Within r2SCAN+rVV10, CaY2Te3 (P6_3/mmc, hexagonal) is found to have a volume of 29.9 Å³/atom.
BaAl2 (Fd-3m, cubic) was studied in BEEF-vdW, where its volume equals 25.7 Å³/atom.
Within GGA-PBEsol, Li12Zn3Al3Sn2 (R3m) is found to have a volume of 15.5 Å³/atom.
Li2Si (R-3m, rhombohedral) was studied in r²SCAN, where its volume equals 16.8 Å³/atom.